tetragonal Ba2OTe [P4/nmm], (100) surface, Ba2OTe termination above Ba2OTe, from the bulk band edges by r2SCAN+rVV10 → ionisation energy 3.93 eV